According to RPBE, Ni substituting for Si at the coincidence NiSi2–α-quartz interface (Si-terminated NiSi2(111), O-terminated SiO2(0001)) (one antisite atom per 0.88 nm², matched at 7:4 surface cells, rotated by 19.1°, SiO2 strained by 2.4% and 2.4%) (remark: not checked against measurements; an idealized interface, with no sites tried inside the SiO2; the partner has distorted) has an E_seg at the most stable segregation site, relative to a substitutional site in bulk NiSi2 (negative if bound) of 0.42 eV. According to r²SCAN, Ni replacing Si at the NiSi2(111)/TiN(111) coincidence interface (Si-terminated NiSi2, N-terminated TiN) (one antisite atom per 0.88 nm², matched at 7:12 surface cells, rotated by 10.9°, TiN strained by -2.8% and -2.8%) (remark: not checked against measurements; an idealized interface, with no sites tried inside the TiN) has an E_seg at the most stable segregation site, relative to a substitutional site in bulk NiSi2 (negative if bound) of 0.68 eV. According to r²SCAN, Mn substituting for Ni at the Σ5 (310)[001] symmetric tilt grain boundary in fluorite NiSi2 (substituting for Ni 3.5 Å from the boundary plane, one solute atom per 0.92 nm²) (remark: not checked against measurements) has an E_seg vs. substitutional solute in bulk NiSi2 (E_seg < 0: segregation favored) of 0.59 eV.